Computed values

a 4-atom Nb cluster on Ru(0001), with a full layer of H in fcc hollows, lowest heaped or upright form by r2SCAN+rVV10 → shortest Nb-Nb distance within the cluster 2.51 Å, shortest distance to a surface H atom 2.04 Å, net Bader charge on the cluster 2.56 e, net Hirshfeld spin moment on the cluster 0.6 μB, adhesion energy against the free cluster frozen in this shape (positive if bound) 11.43 eV